First-principles data

Crystal & Space group & Case & Method & Remark & Result \\
\hline
sapphire (Al$_2$O$_3$) & - & pair made of a calcium substitutional on aluminum and a fluorine substitutional on oxygen, charge 0, atom: F with 3 Al at 1.83 to 2.17 Å, 1 Ca at 2.09 Å and 1 O at 2.34 Å, part of the defect & PBEsol ΔSCF on r2SCAN geometries & such values missed their lab check, which had only other elements & F 1s core-level binding energy shift relative to substitutional F on the O site in charge state +1 -0.33 eV \\
gaseous In2(C7H17N2O)2(Me)4 (C7H17N2O has SMILES CN(C)CC([O-])CN(C)C) & - & from the crystal with space group P-1, 1 formula unit per primitive cell, an ordered model of a disordered crystal & rev-vdW-DF2 & - & lowest harmonic frequency ω$_{min}$ 11 cm⁻¹ \\
MgAl$_2$O$_4$ spinel & Fd-3m, No. 227 & calcium substitutional on aluminum & DD-RSH-CAM & a lower state may be missing; the host's gap may be too wide; this method missed its lab check & donor level (0/1+) above E$_v$ 1.91 eV; donor level (0/1+) below E$_c$ 7.33 eV; acceptor level (1−/0) above E$_v$ 2.37 eV; acceptor level (1−/0) below E$_c$ 6.87 eV \\
monoclinic ZrO$_2$ & - & pair made of a titanium substitutional on zirconium and an oxygen interstitial, in its lowest form at each charge & HSE & the supercell may bias an open shell's anisotropy; not checked against measurements & thermodynamic transition level ε(+1/0) relative to the valence band maximum at a hydrostatic volumetric strain of -1.5% 1.296 eV; thermodynamic transition level ε(+1/0) relative to the valence band maximum at a hydrostatic volumetric strain of +1.5% 1.306 eV; ε(+1/0) − E$_{VBM}$ at -2% biaxial (001) strain 1.256 eV; ε(+1/0) − E$_{VBM}$ at +2% biaxial (001) strain 1.319 eV; defect level E(+1/0) − E$_v$, uniaxially stressed along [100] to -1% strain 1.319 eV; defect level E(+1/0) − E$_v$, uniaxially stressed along [100] to +1% strain 1.270 eV \\
TiTaN$_2$ & I4$_1$/amd, No. 141 & cadmium substitutional on titanium, an ordered alloy & r²SCAN & not checked against measurements & Cd impurity formation energy, referenced to bulk Cd and bulk Ti 5.12 eV \\
the product complex of the gas-phase protolysis Rh(EtCp)(cod) + N2H4 → Rh(NH2NH)(cod) + EtCpH & - & singlet; EtCpH: 1-ethylcyclopentadiene, cod: 1,5-cyclooctadiene & PW6B95-D3(BJ)//ωB97X-D3(BJ) & not checked against measurements & relative enthalpy at 298 K (vs. separated reactants) 102.6 kJ/mol \\
zinc-blende InP & F-43m, No. 216 & silver substitutional on indium, net spin 2 μB at charge 0 and 1 μB at charge -1 & r²SCAN & - & configuration coordinate displacement ΔQ for the 0/-1 transition 1.93 amu^½ Å; maximum atomic displacement between charge states 0 and -1 0.07 Å \\
N-on-O substitutional defect near the amorphous HfO$_2$/amorphous InGaZn$_4$O$_7$ heterointerface & - & 2.8 Å into the amorphous HfO2 from interface 2, at a site bonded to 3 Hf + 1 Zn & TASK & one site in one model; shallow levels aren't counted; includes a wider rearrangement of the stack; a more oxidized form may be more stable & stable charge state at the VBM of amorphous InGaZn$_4$O$_7$ 5 e; stable charge q with the Fermi energy at the amorphous InGaZn$_4$O$_7$ conduction-band edge -1 e \\